Calculated properties

According to r²SCAN+rVV10, Pd5Al3 [Cmmm, no. 65] (remark: doubtful: it includes the strain energy of another functional's geometry) has a formation energy from the elements of -0.8 eV/atom.